At the N12 level, AtH₄N in Imm2, #44 (remark: without LO-TO splitting) shows a top optical phonon of 3381 cm-1. At the PET-MAD-S 1.6 (machine-learned potential) level, Ge₃SnTe₈ in P-4, #81 (remark: doubtful: it relaxed to a cell whose proportions differ from the given one's by over 8%; without LO-TO splitting) shows a top optical phonon of 251 cm-1. According to r2SCAN meta-GGA, GeO₈SiSr₄ in F222, #22 ([100], [001] shear strain component = +0.75%) (remark: without LO-TO splitting) has a top optical phonon of 884 cm-1. At the r2SCAN meta-GGA level, BaTiP2 in R-3m (remark: without LO-TO splitting) shows a top optical phonon of 308 cm-1. According to r2SCAN meta-GGA, GeI₆Na₂Sr in R3, #146 (remark: without LO-TO splitting) has a top optical phonon of 152 cm-1. At the r2SCAN meta-GGA level, O₅Ta₂ in Cmmm, #65 (3 GPa) (remark: without LO-TO splitting) shows a top optical phonon of 888 cm-1. According to optB86b-vdW, GaIrRhZn in F-43m, #216 (remark: without LO-TO splitting) has a top optical phonon of 219 cm-1. According to MACE-MPA-0+D3(BJ) (machine-learned potential), 2-MnP4 in P-1 (+2% biaxial strain in the (010) plane, other dimensions held) (remark: without LO-TO splitting) has a top optical phonon of 442 cm-1. At the SevenNet-0 (machine-learned potential) level, SrRh2B2N in I4/mmm (remark: without LO-TO splitting) shows a top optical phonon of 786 cm-1. At the DFT (PBEsol) level, BiCo₄In₄Sb₃ in P-43m, #215 (+1% strain applied along the [110] axis) (remark: without LO-TO splitting) shows a top optical phonon of 199 cm-1. According to r2SCAN meta-GGA, AgGa₂NaS₄ in I-42m, #121 (remark: without LO-TO splitting) has a top optical phonon of 356 cm-1. According to PET-OMat-S (machine-learned potential), Zr4SiC2S in P-6m2 (remark: without LO-TO splitting) has a top optical phonon of 552 cm-1. At the r2SCAN meta-GGA level, AuPdTi in I4mm, #107 ((110) in-plane biaxial strain of -1.5%) (remark: without LO-TO splitting) shows a top optical phonon of 227 cm-1. According to SevenNet-l3i5 (machine-learned potential), Br₂Cs₂K₂O in I4/mmm, #139 (remark: without LO-TO splitting) has a top optical phonon of 230 cm-1. According to HSE06 hybrid DFT, HfN₂Ti₃Zr₄ in Fmmm, #69 (remark: without LO-TO splitting) has a top optical phonon of 535 cm-1. At the DFT (PBEsol) level, As₂Ga₄PSb in I-4, #82 (-2% strain applied along the [110] axis) (remark: without LO-TO splitting) shows a top optical phonon of 342 cm-1.